## *Al(CH₂CHCH₂)(CH₃)₂ → *Al(CH₂CHCH₂)(CH₃) + *CH₃ on the Al-terminated (101̄1) facet of Ni₂Al₃
rev-vdW-DF2 results
transition-state Al–C bond length for the bond being broken: 2.55 Å
abs(ν_imag) at the TS, rigid slab: 87 cm^-1
total net Bader charge of the adsorbed species in the TS geometry: -2.24 e
ZPE correction to the forward barrier: -0.02 eV

## reaction Al(C2H5)* + H* → Al* + C2H6* on Al-terminated D023-ZrAl3(110)
rev-vdW-DF2 results
transition-state Al–C bond length for the bond being broken: 2.23 Å
forming C-H bond distance at the TS: 1.45 Å
abs(ν_imag) at the TS, rigid slab: 1312 cm^-1
total net Bader charge of the adsorbed species in the TS geometry: -0.34 e
ZPE correction to the forward barrier: -0.03 eV

## Al(CH₃CH(CH₂)CH₃)3Cl* + RuCl(CO)₃* → Al(CH₃CH(CH₂)CH₃)2Cl* + Ru(CH₃CH(CH₂)CH₃)Cl(CO)₃* on the Al/Ru-terminated RuAl(110) surface
rev-vdW-DF2 results
remark: a much lower path may exist
transition-state Al–C bond length for the bond being broken: 2.44 Å
forming C-Ru bond distance at the TS: 2.54 Å
abs(ν_imag) at the TS, rigid slab: 312 cm^-1
total net Bader charge of the adsorbed species in the TS geometry: -2.17 e
ZPE correction to the forward barrier: 0.10 eV

## dissociation of adsorbed Al(C₂H₅)₃ into adsorbed Al(C₂H₅)₂ and C₂H₅ on the Al/Rh-terminated RhAl(110) surface bearing 5.9 Cl atoms per nm², slab area 1.01 × 10⁻¹⁴ cm² per cell
rev-vdW-DF2 results
remark: the saddle has no imaginary mode on a rigid slab; the layer rearranges into a higher form than its reference, and a lower one may exist
transition-state Al–C bond length for the bond being broken: 3.14 Å
total net Bader charge of the adsorbed species in the TS geometry: 0.58 e
ZPE correction to the forward barrier: 0.00 eV

## fragmentation of surface-bound Al(CH₃)₃ into surface-bound Al(CH₃)₂ and CH₃ on the (211) face of rhodium initially covered by 7.5 CH₃/nm², slab area 1.07 × 10⁻¹⁴ cm² per cell
rev-vdW-DF2 results
remark: the layer rearranges into a higher form than its reference, and a lower one may exist
transition-state Al–C bond length for the bond being broken: 2.77 Å
abs(ν_imag) at the TS, rigid slab: 59 cm^-1
total net Bader charge of the adsorbed species in the TS geometry: 0.70 e
ZPE correction to the forward barrier: 0.05 eV

## reaction Al(C2H5)(Cp)* → Al(C2H5)* + (Cp)* on Al/Cu-terminated η2-CuAl(001) (axes b < c < a)
rev-vdW-DF2 results
transition-state Al–C bond length for the bond being broken: 3.08 Å
abs(ν_imag) at the TS, rigid slab: 23 cm^-1
ZPE correction to the forward barrier: 0.00 eV

## reaction Al(CH3CH(CH2)CH3)(Cp)* → Al(CH3CH(CH2)CH3)* + (Cp)* on Al/Cu-terminated θ-CuAl2(101)
rev-vdW-DF2 results
transition-state Al–C bond length for the bond being broken: 2.88 Å
abs(ν_imag) at the TS, rigid slab: 85 cm^-1
total net Bader charge of the adsorbed species in the TS geometry: -0.05 e
ZPE correction to the forward barrier: -0.01 eV